IGZO (ZnInGaO₄) (space group R3m, No. 160), Hf substitutional on In (Hf(In)), ordered approximant, net defect charge +1 e by HSE → Hf–O distance to the 6 nearest O neighbors 2.10 Å, Hf–O bond-stretching stiffness for each of the 6 O atoms closest to Hf 4.6 eV/Å²
cubic indium sesquioxide, Hf substitutional on In (Hf(In)), In site with C2 symmetry, charge state +1 by r²SCAN → Hf–O distance to the 2 nearest O neighbors 2.05 Å, Hf–O bond-stretching stiffness for each of the 2 O atoms closest to Hf 7.5 eV/Å², distance from Hf to each of its 3rd to 4th closest O neighbors 2.08 Å, Hf–O bond-stretching force constant k (3rd–4th closest O atoms) 6.8 eV/Å², distance from Hf to each of its 5th through 6th closest O neighbors 2.17 Å, Hf–O stretching force constant for the 5th to 6th nearest O atoms 3.3 eV/Å²
magnesium monoxide (MgO), Hf substitutional on Mg (Hf(Mg)), in the q = +2 charge state by r²SCAN → Hf–O distance to the 6 nearest O neighbors 2.07 Å, Hf–O bond-stretching stiffness for each of the 6 O atoms closest to Hf 7.4 eV/Å²
alpha-Al2O3 (space group R-3c), Hf on Al's site, charge +1 by HSE → Hf–O distance to the 3 nearest O neighbors 1.96 Å, Hf–O bond-stretching stiffness for each of the 3 O atoms closest to Hf 16.3 eV/Å², distance from Hf to each of its 4th through 6th closest O neighbors 2.10 Å, Hf–O stretching force constant for the 4th to 6th nearest O atoms 6.0 eV/Å²